Simulation summary

According to rVV10, bismuth selenide (BiSe₂) (P1̄, #2) (pressure: 2 GPa) has a distance from Bi to its farthest first-shell neighbor of 3.379 Å and a volume change of -7.162 %.
At the HSE06+D3 level, BiN₂F₅ (Immm, #71) shows a distance from Bi to its farthest first-shell neighbor of 2.136 Å.